Task: estimate the r²SCAN with HSE06 band edges result for F on O's site in MgCdO2 (Cm) (site 2a at 0.31 0 0.46, in the growth that favours it most).
Answer: defect formation energy at the valence band maximum (q = +1) -1.90 eV and defect formation energy at the valence band maximum (q = 0) 0.46 eV

Task: estimate the r²SCAN with HSE06 band edges result for interstitial F (F_i) in SrMgF4 (Cmc2_1, orthorhombic) (at the chemical potential limit most favorable to the defect).
Answer: defect formation energy at the valence band maximum (q = +1) 0.58 eV, defect formation energy at the valence band maximum (q = 0) 1.77 eV and defect formation energy at the valence band maximum (q = -1) 4.23 eV